DFT results

Formula; Space group; Method; Remark; Result; expt.
film of cubic La2Zr2O7(110) on cubic BaF2(110); -; r2SCAN+rVV10 with HSE06 band edges; -; "valence offset (film less substrate) 2.52 eV; conduction offset (film less substrate) -0.77 eV"; -
I4/mcm Co2B(101) on P63mc AlN(10-10); -; r2SCAN+rVV10; this method failed a lab check: work of separation; work of separation 2.50 J/m²; -
cubic V(110)/cubic NiSi2(111) junction; -; r2SCAN+rVV10; -; "work of separation 3.89 J/m²; shortest distance across 2.36 Å; contact potential 0.32 eV"; -
cubic LaPd3(111)/cubic CaF2(111) junction; -; r2SCAN+rVV10; -; "shortest distance across 2.46 Å; interface dipole 0.56 eV"; -
monoclinic TaSb2(10-1) deposited on trigonal GeO2(10-11); -; r2SCAN+rVV10 with HSE06 band edges; this method failed a lab check: a barrier's change between two metals on one substrate; "electron barrier 1.43 eV; hole barrier 4.00 eV"; -
largely disordered Hf3Rh gate on a-Al2O3, with 4.5 interfacial O atoms per nm²; -; r²SCAN; "a learned potential made the glass; this method failed its lab check"; effective work function 3.665 eV; -
orthorhombic Ti9Se2(010)/orthorhombic BaPd(010) junction; -; r2SCAN+rVV10; -; "work of separation 1.32 J/m²; shortest distance across 2.51 Å; contact potential 1.86 eV"; -
cubic Co(110) deposited on tetragonal NiSi3P4(100); -; r2SCAN+rVV10 with HSE06 band edges; this method failed a lab check: a barrier's change between two metals on one substrate; "electron barrier 0.64 eV; hole barrier 0.28 eV"; -
amorphous Y1O1.09N0.27 on Si; -; r²SCAN; "a learned potential made the glass; this method failed its lab check"; "insulator density 4.859 g/cm³; insulator's optical permittivity 4.306"; -
cubic Co2FeGa(110)/tetragonal MgSiAs2(101) junction; -; r2SCAN+rVV10; -; "shortest distance across 2.21 Å; interface dipole 0.49 eV"; -
Pd(111) on PbO(001) (litharge structure); -; r2SCAN+rVV10; this method failed a lab check: a work of adhesion's change between two substrates; "work of separation 1.32 J/m²; work of adhesion (at most twice the metal's surface energy) 1.32 J/m²; contact angle 107 degrees"; -
largely disordered AuHf gate on a-Al2O3, with 7 interfacial O atoms per nm²; -; r²SCAN; "a learned potential made the glass; this method failed its lab check"; effective work function 3.993 eV; -
orthorhombic Ag3Sn(100) deposited on orthorhombic BaZnF4(110); -; r2SCAN+rVV10 with HSE06 band edges; this method failed a lab check: a barrier's change between two metals on one substrate; "electron barrier 2.83 eV; hole barrier 4.33 eV"; -
film of orthorhombic BeSiN2(120) on tetragonal CdAs2(110); -; r2SCAN+rVV10 with HSE06 band edges; -; "valence offset (film less substrate) -2.32 eV; conduction offset (film less substrate) 3.28 eV"; -
hexagonal MoTe2(0001)/tetragonal CuGaS2(101) junction; -; r2SCAN+rVV10; -; "work of separation 0.30 J/m²; shortest distance across 2.62 Å; interface dipole -0.56 eV"; -
tetragonal YSi2(001)/TiSi2(010) [Cmcm] junction; -; r2SCAN+rVV10; -; "work of separation 2.52 J/m²; shortest distance across 2.43 Å; contact potential 0.78 eV"; -
TiSb2/6H-SiC(0001); -; r²SCAN; -; interface energy 1.89 J/m²; -
crystalline RhRu gate on a-ZrO2; -; r²SCAN; a learned potential made the glass; "work function of the parted electrode 5.099 eV; unrelaxed work of separation 1.498 J/m²"; -
cubic MgS(100)/orthorhombic Si2CN4(100) junction; -; r2SCAN+rVV10; -; "work of separation 0.68 J/m²; shortest distance across 2.02 Å; interface dipole -1.53 eV"; -
monoclinic Ni3Sn4(100)/cubic GaP(110) junction; -; r2SCAN+rVV10; this method failed a lab check: work of separation; work of separation 2.08 J/m²; -
GaTi gate on a-SiO2; -; r²SCAN; a learned potential made the glass; "effective work function 4.192 eV; work function of the parted electrode 4.103 eV; unrelaxed work of separation 0.791 J/m²"; -
InGaAs2/a-Hf0.8Si0.2O2 interface; -; dielectric-dependent PBE0; "a learned potential made the glass; this method failed its lab check"; calculated insulator gap 6.599 eV; -
Ge/a-Ta0.9Hf0.1O2.45 interface; -; dielectric-dependent PBE0; "a learned potential made the glass; this method failed its lab check"; calculated insulator gap 5.625 eV; -
Fm-3m KI(110) on I4/mcm BaTe2(112); -; r2SCAN+rVV10 with HSE06 band edges; -; "valence offset (film less substrate) -2.20 eV; conduction offset (film less substrate) 1.43 eV"; -
tetragonal ZrSiSe(001)/tetragonal CdSnAs2(110) junction; -; r2SCAN+rVV10; -; "shortest distance across 3.30 Å; interface dipole 0.09 eV"; -
Pt3Si/β-Ga2O3(100); -; r2SCAN with HSE06 band edges; this method failed its lab check; "electron barrier 0.81 eV; hole barrier 3.38 eV"; -
film of cubic ZnS(110) on orthorhombic Sb2S3(100); -; r2SCAN+rVV10 with HSE06 band edges; -; "valence offset (film less substrate) -0.29 eV; conduction offset (film less substrate) 1.33 eV"; -
interface of BaTi0.75Ge0.25O3 with Ba0.5Ca0.5HfO3, coherently strained to (001)-oriented BaTi0.75Ge0.25O3; -; a dielectric-dependent hybrid + spin-orbit coupling; this method failed a lab check: barrier for electrons; electron barrier from the first layer into the second 2.006 eV; -
tetragonal SnZnP2; I-42d; HSE06; -; calculated band gap with spin-orbit coupling 1.73 eV; band gap = 1.45 eV (298 K)
monoclinic MgWO4(010)/orthorhombic Si2CN4(100) junction; -; r2SCAN+rVV10; -; "work of separation 1.28 J/m²; shortest distance across 1.72 Å; interface dipole -1.71 eV"; -
interface of Al0.375Ga0.625As0.0625Sb0.9375 with In0.5Al0.5As0.5625Sb0.4375, coherently strained to (001)-oriented InAs; -; HSE06 + spin-orbit coupling; -; "electron barrier from the first layer into the second -0.354 eV; hole barrier from the first layer into the second 0.342 eV; calculated first layer's gap 1.037 eV; calculated second layer's gap 1.024 eV"; -
Mo/ZnTe(001); -; r²SCAN; -; interface energy 1.71 J/m²; -